| Formula | System | Method | Remark | F vibrational frequency (lower of two transverse modes, frozen lattice) [cm-1] | Vibrational wavenumber of F in the frozen host (upper of two modes normal to the path) [cm-1] |
|---|---|---|---|---|---|
| the transition state for diffusion of F into the Rh(110) surface | 1.6 F atoms/nm², between its most stable site on the surface and that up to 2.15 Å deep | rev-vdW-DF2 | the saddle leads to a state with a displaced host atom | 173 | 207 |